Sc3Hf2ZrN6(010) surface (C2/m), 9.5 Å thick film / TM (remark: doubtful: it includes the strain energy of another functional's geometry) / surface energy 3.34 J/m2
CoNi2Ga6 (P-3m1) / r²SCAN / volume 14.8 Å³/atom